First-principles data

Formula & Case & Method & Remark & Result \\
\hline
amorphous HfO$_2$ with 6.7×10¹⁴ OH/cm² & reaction Hf(NMe2)4 → HfC8H24N4(H)* (in which the surface's O-H bond parts, with what it took from the surface in brackets; Hf(NMe2)4 = tetrakis(dimethylamido)hafnium) at a full inhibitor layer of methanesulfonic acid (bound by MeSO3H + OH* → CH3SO3* + H2O; 4.2 per nm²), 1.19 nm² supercell & ωB97M-V//r2SCAN+rVV10 & not checked against measurements; a product has no bond to the surface, and might desorb; one patch of a glass that a learned potential made; other bonds change too & ΔE$_{rxn}$ (separated reactants → adsorbed products) -0.65 eV \\
the reaction Ta((CH3)3CN)* → Ta* + (CH3)3CN* on Al-terminated Al3Ta(110) & - & RPBE//rev-vdW-DF2 & this method puts whole depositions too far uphill & reaction energy at infinite separation of the adsorbed species 1.04 eV \\
Cu$_2$O(100) with 5.6 bridging OH per 100 Å² (model for the native oxide on copper) & reaction Ru(EtCp)2 → C14H17Ru* + H* (by C-H scission, and then H2O leaves to the gas; Ru(EtCp)2 = bis(ethylcyclopentadienyl)ruthenium) at a full inhibitor layer of aniline (bound by aniline + OH* → C6H6N* + H2O; 4.2 per nm²), less one molecule per cell,, 1.43 nm² supercell & r2SCAN+rVV10 & not checked against measurements & ΔE$_{rxn}$ (separated reactants → adsorbed products) 0.36 eV; ΔE$_{rxn}$ (separated reactants → separated products) 1.39 eV \\
reaction Ru(cymene)(chd)* + O* → Ru(cyclo[CH2CHCHCHCHCH])(cymene)* + OH* on Ru(10-11) & chd: 1,3-cyclohexadiene, cymene: p-cymene & optB88-vdW//rev-vdW-DF2 & this method puts whole depositions too far uphill & reaction energy at infinite separation of the adsorbed species -2.62 eV \\
Mo(HCl)(NH$_2$)Cl$_2$* → Mo(NH$_2$)Cl$_2$* + HCl* on the Mo/N-terminated β-Mo$_2$N(001) surface & - & RPBE//rev-vdW-DF2 & this method puts whole depositions too far uphill & reaction energy at infinite separation of the adsorbed species 0.17 eV \\
clean Cu(111) surface & reaction Hf(NMe2)4 → Hf(NMe2)3* + NMe2* (Hf(NMe2)4 = tetrakis(dimethylamido)hafnium) at a full inhibitor layer of ethanol (bound by EtOH → C2H5O* + ½ H2; 4.7 per nm²), 1.48 nm² supercell & r2SCAN+rVV10 & not checked against measurements; a product has no bond to the surface, and might desorb; includes a rearrangement of the surface; the inhibitors move aside, over an unknown barrier & ΔE$_{rxn}$ (separated reactants → adsorbed products) -0.87 eV \\
Br loss from SiBr$_2$Cl* to give SiBrCl* and Br* on the Si-terminated (210) facet of TiSi (axis convention b < c < a) & - & RPBE//rev-vdW-DF2 & not checked against measurements & reaction energy at infinite separation of the adsorbed species -0.06 eV \\
*C$_2$H$_5$ → *CH$_3$ + *CH$_2$ on the Si-terminated (112) facet of tetragonal-phase MoSi$_2$ & - & r2SCAN+rVV10//rev-vdW-DF2 & not checked against measurements & reaction energy at infinite separation of the adsorbed species -0.11 eV \\
reaction H$_2$O* + I* → HI* + OH* on the Al/Sc-terminated Al$_3$Sc(111) surface & - & RPBE//rev-vdW-DF2 & not checked against measurements & reaction energy at infinite separation of the adsorbed species 0.78 eV \\
cleavage of adsorbed N(CH$_3$)$_2$ into adsorbed CH$_3$NCH$_2$ and one H adatom on the Si-terminated (021) face of TiSi$_2$ in the C49 structure (lattice constants ordered a < c < b) & - & optB88-vdW//rev-vdW-DF2 & not checked against measurements & reaction energy at infinite separation of the adsorbed species 0.37 eV \\
AlH(hfac)* → AlH* + hfac* on the Ir(111) surface & hfac: hexafluoroacetylacetonate & RPBE//rev-vdW-DF2 & this method puts whole depositions too far uphill; a bond is so stretched that an adsorbate may be little more than its pieces & reaction energy at infinite separation of the adsorbed species 1.56 eV \\
CH$_3$CH(O)CH$_2$NC* -> CH$_2$CH(O)CH$_2$NC* + H* on δ-Ni$_2$Si(100) with Ni termination, in the b < a < c setting & - & optB88-vdW//rev-vdW-DF2 & not checked against measurements & reaction energy at infinite separation of the adsorbed species 0.62 eV \\
the reaction Si3H8* → SiH3SiH2* + SiH3* on Ni/Si-terminated NiSi(111) & - & optB88-vdW//rev-vdW-DF2 & not checked against measurements & reaction energy at infinite separation of the adsorbed species -1.42 eV \\
amorphous hydrogenated silicon-rich nitride (SiN:H) with 13 atomic percent hydrogen (simulation cell Si$_{52}$N$_{56}$H$_{16}$) & reaction Si-H + HF → Si-F + H2 of one molecule with one Si-H bond, at one 1.49 Å Si–H bond selected for a low product energy, attacked Si coordinated by 1 H and 3 N, leaving H by 1 Si & r2SCAN+rVV10 & this method missed its lab check on reaction energies; the glass is a bond-switching model & reaction energy (relative to the gas-phase molecule and pristine glass, by-product in the gas phase, negative if exothermic) -1.63 eV \\
the reaction Al(CH3)2F* → Al(CH3)F* + CH3* on Al/Ni-terminated NiAl(110) & - & RPBE//rev-vdW-DF2 & this method puts whole depositions too far uphill & reaction energy at infinite separation of the adsorbed species 0.22 eV \\
Si(110) surface with all other surface sites capped by H & reaction GeH3* + H* → GeH2* + H2(g) (elimination from an adsorbed fragment; the group's H leaves with the other site's H) at two bonded surface atoms (Ge-GeH3 and Ge-H), 1.25 nm² surface cell & r2SCAN+rVV10 & not checked against measurements; the path's product lies well above the lowest & E$_{rxn}$ to fully separated products 1.83 eV; energy of reaction to the adsorbed products (desorption not included) 1.75 eV; energy needed to release the adsorbed product into the gas phase 0.07 eV \\